Calculated properties

crystal  system  theory  remark  result
gaseous W(PF3)4  name: tetrakis(trifluorophosphine)tungsten  G0W0@ωB97X-D3(BJ)//ωB97X-D3(BJ)  not checked against measurements  binding energy of occupied level 19, counted from the highest, with levels of like energy grouped 22.7 eV; binding energy of occupied level 20, counted from the highest, with levels of like energy grouped 38.1 eV; binding energy of occupied level 21, counted from the highest, with levels of like energy grouped 39.6 eV
gaseous Mo(iPrCp)H  name: hydrido(isopropylcyclopentadienyl)molybdenum  G0W0@ωB97X-D3(BJ)//ωB97X-D3(BJ)  not checked against measurements; a ground state's spin is unsure  binding energy of occupied level 19, counted from the highest, with levels of like energy grouped 15.7 eV; binding energy of occupied level 20, counted from the highest, with levels of like energy grouped 17.0 eV; binding energy of occupied level 21, counted from the highest, with levels of like energy grouped 17.9 eV; binding energy of occupied level 22, counted from the highest, with levels of like energy grouped 18.3 eV; binding energy of occupied level 23, counted from the highest, with levels of like energy grouped 19.9 eV; binding energy of occupied level 24, counted from the highest, with levels of like energy grouped 22.6 eV
gaseous Nb(NtBu)(NEt2)2  name: (tert-butylimido)bis(diethylamido)niobium  G0W0@ωB97X-D3(BJ)//ωB97X-D3(BJ)  not checked against measurements  binding energy of occupied level 19, counted from the highest, with levels of like energy grouped 14.8 eV; binding energy of occupied level 20, counted from the highest, with levels of like energy grouped 15.5 eV; binding energy of occupied level 21, counted from the highest, with levels of like energy grouped 15.9 eV; binding energy of occupied level 22, counted from the highest, with levels of like energy grouped 16.4 eV; binding energy of occupied level 23, counted from the highest, with levels of like energy grouped 17.0 eV; binding energy of occupied level 24, counted from the highest, with levels of like energy grouped 18.8 eV
gaseous WOCl4(py)  name: tetrachlorooxo(pyridine)tungsten  G0W0@ωB97X-D3(BJ)//ωB97X-D3(BJ)  not checked against measurements  binding energy of occupied level 19, counted from the highest, with levels of like energy grouped 15.7 eV; binding energy of occupied level 20, counted from the highest, with levels of like energy grouped 17.0 eV; binding energy of occupied level 21, counted from the highest, with levels of like energy grouped 17.1 eV; binding energy of occupied level 22, counted from the highest, with levels of like energy grouped 18.7 eV; binding energy of occupied level 23, counted from the highest, with levels of like energy grouped 21.4 eV; binding energy of occupied level 24, counted from the highest, with levels of like energy grouped 24.5 eV
gaseous TiF2(NMe2)2  name: bis(dimethylamido)difluorotitanium  G0W0@ωB97X-D3(BJ)//ωB97X-D3(BJ)  not checked against measurements  binding energy of occupied level 19, counted from the highest, with levels of like energy grouped 27.6 eV; binding energy of occupied level 20, counted from the highest, with levels of like energy grouped 34.6 eV
gaseous Hf(NHtBu)(OMe)3  name: (tert-butylamido)trimethoxohafnium  G0W0@ωB97X-D3(BJ)//ωB97X-D3(BJ)  not checked against measurements  binding energy of occupied level 19, counted from the highest, with levels of like energy grouped 21.7 eV; binding energy of occupied level 20, counted from the highest, with levels of like energy grouped 22.2 eV; binding energy of occupied level 21, counted from the highest, with levels of like energy grouped 23.5 eV; binding energy of occupied level 22, counted from the highest, with levels of like energy grouped 26.7 eV; binding energy of occupied level 23, counted from the highest, with levels of like energy grouped 29.9 eV
gaseous CoCl2(PH3)  name: dichloro(phosphine)cobalt  G0W0@ωB97X-D3(BJ)//ωB97X-D3(BJ)  not checked against measurements  binding energy of occupied level 19, counted from the highest, with levels of like energy grouped 14.6 eV; binding energy of occupied level 20, counted from the highest, with levels of like energy grouped 15.0 eV; binding energy of occupied level 21, counted from the highest, with levels of like energy grouped 15.1 eV; binding energy of occupied level 22, counted from the highest, with levels of like energy grouped 15.6 eV; binding energy of occupied level 23, counted from the highest, with levels of like energy grouped 15.6 eV; binding energy of occupied level 24, counted from the highest, with levels of like energy grouped 22.8 eV
gaseous W(OMe)3  name: trimethoxotungsten  G0W0@ωB97X-D3(BJ)//ωB97X-D3(BJ)  not checked against measurements  binding energy of occupied level 19, counted from the highest, with levels of like energy grouped 22.7 eV; binding energy of occupied level 20, counted from the highest, with levels of like energy grouped 30.0 eV; binding energy of occupied level 21, counted from the highest, with levels of like energy grouped 30.8 eV
gaseous In(OiPr)2  name: diisopropoxoindium  G0W0@ωB97X-D3(BJ)//ωB97X-D3(BJ)  not checked against measurements  binding energy of occupied level 19, counted from the highest, with levels of like energy grouped 22.4 eV; binding energy of occupied level 20, counted from the highest, with levels of like energy grouped 23.6 eV; binding energy of occupied level 21, counted from the highest, with levels of like energy grouped 24.1 eV; binding energy of occupied level 22, counted from the highest, with levels of like energy grouped 24.4 eV; binding energy of occupied level 23, counted from the highest, with levels of like energy grouped 24.6 eV; binding energy of occupied level 24, counted from the highest, with levels of like energy grouped 29.6 eV